First-principles data

## Rh (elemental rhodium), neutral N interstitial, 27-atom simulation cell
PBEsol results
maximum host-atom displacement Δr_max: 0.098 Å

## In2GaAl3N6 (Cm), neutral F interstitial, 36-atom cell
PBE results
maximum host-atom displacement Δr_max: 0.135 Å

## In3AsSb2 (P-3m1), neutral native In interstitial, 24-atom simulation cell
PBEsol results
maximum host-atom displacement Δr_max: 0.807 Å

## alpha-dirhodium trioxide, neutral H interstitial, 40-atom simulation cell
PBE results
maximum host-atom displacement Δr_max: 0.514 Å

## TaNb3N4 (Pmm2), neutral C interstitial, 32-atom cell
LDA results
maximum host-atom displacement Δr_max: 0.735 Å

## CdZnSe2 (P-4m2), neutral H interstitial, 32-atom simulation cell
LDA results
maximum host-atom displacement Δr_max: 0.625 Å

## β-gallium monoselenide, neutral native Se interstitial, 32-atom simulation cell
PBE+D3(BJ) results
maximum host-atom displacement Δr_max: 0.940 Å

## Ni2SbTe2 (P6_3/mmc), neutral H interstitial, 30-atom simulation cell
rev-vdW-DF2 results
maximum host-atom displacement Δr_max: 0.119 Å

## CSi3 (P3m1), neutral antisite C on the Si sublattice (next to 1 C), 36-atom simulation cell
PBEsol results
maximum host-atom displacement Δr_max: 0.359 Å

## cuprite red copper oxide, neutral native O interstitial, 24-atom simulation cell
PBE results
maximum host-atom displacement Δr_max: 0.393 Å

## willemite-II trisilicon tetranitride (I-43d), neutral Li interstitial, 28-atom simulation cell
PBEsol results
maximum host-atom displacement Δr_max: 0.211 Å

## O3-type sodium cobalt oxide, neutral Li interstitial, 28-atom simulation cell
PBEsol results
maximum host-atom displacement Δr_max: 0.333 Å

## β-YPS, neutral native Y interstitial, 33-atom simulation cell
PBEsol results
maximum host-atom displacement Δr_max: 0.683 Å

## CoNiSi4 (P4/mmm), neutral H interstitial, 24-atom simulation cell
PBEsol results
maximum host-atom displacement Δr_max: 0.226 Å

## GeSi3 (R3m), neutral native Ge interstitial, in-plane biaxial strain of +1%, (0001) orientation (pseudocubic {111}), 52-atom simulation cell
PBEsol results
maximum host-atom displacement Δr_max: 0.165 Å

## Mo4S3Te5 (Cm), neutral native Te interstitial, 24-atom simulation cell
r²SCAN+rVV10 results
maximum host-atom displacement Δr_max: 2.050 Å

## WSSe (P-6m2), neutral native S interstitial, 36-atom simulation cell
PBE+D3(BJ) results
maximum host-atom displacement Δr_max: 1.496 Å

## 1T-HfSe2 (P-3m1), neutral H interstitial, 27-atom cell
PBE+D3(BJ) results
maximum host-atom displacement Δr_max: 0.184 Å

## Sr2LaRuO6 (R-3), neutral O vacancy, 30-atom simulation cell
PBEsol results
remark: not the ground state
maximum host-atom displacement Δr_max: 1.224 Å

## WMoTeSe3 (Cm), neutral O interstitial, 24-atom simulation cell
rVV10 results
maximum host-atom displacement Δr_max: 1.229 Å

## Pb2ClI3 (P3m1), neutral H interstitial, 36-atom cell
PBE+D3(BJ) results
maximum host-atom displacement Δr_max: 0.258 Å

## CaIn2As2 (P63/mmc), neutral Li interstitial, 30-atom cell
PBE results
maximum host-atom displacement Δr_max: 0.101 Å

## 6R-tantalum disulphide, neutral B interstitial, 24-atom simulation cell
r²SCAN+rVV10 results
maximum host-atom displacement Δr_max: 0.197 Å

## MnB2 (P6/mmm), neutral C interstitial, 24-atom cell
PBE results
remark: not the ground state
maximum host-atom displacement Δr_max: 0.355 Å